{"formula": "PdSe2", "sg": "Pa-3", "case": "(110) surface, 6.6 Å thick film", "xc": "PBE", "average nearest-neighbor distance ⟨dNN⟩ [angstrom]": 2.434, "film thickness (nucleus to nucleus) [angstrom]": 6.394, "shortest interatomic contact [angstrom]": 2.380}
{"formula": "HAlSO", "case": "2D slab", "xc": "HSE06@PBE", "IP [eV]": 6.37}